Calculated properties

* InSe doped to 10^17.45 cm⁻³ with cadmium and grown at 650 °C with the anion chemical potential a fraction 0.8 of the way from the anion-poor to the anion-rich limit: HSE06 defect energies in mass action (remark: in holes, at the solubility limit) log₁₀ of the upper limit on doping in cm⁻³ 16.79
* hexagonal RbAuTe(112̄0) surface (P6₃/mmc, no. 194): PBE surface energy per unit area 0.2 J m-2
* rhombohedral CsLa₂H₂S₂ (R3̄m, no. 166): r²SCAN crystal density 4.51 g/cm³
* tetragonal KPd₂AlBi (I4/mmm, no. 139): r²SCAN+rVV10 V/N 23 Å³ per atom
* La2ON (R-3m), (10-17) surface: r²SCAN work function Φ 2.1 eV
* trigonal YCu₂TlP₂ (P3̄m1, no. 164): r²SCAN net magnetic moment μ 0.0 μB per atom
* BaAuSn (Pnma): PBE ΔEf -0.7 eV/atom
* cubic BaTiO3 (Pm-3m): r²SCAN crystal density 6.08 g/cm³, decomposition energy (negative if stable) 9 meV per atom, crystal binding energy relative to isolated atoms 6.45 eV/atom [measured: density 6 g/cm³ (cubic perovskite)]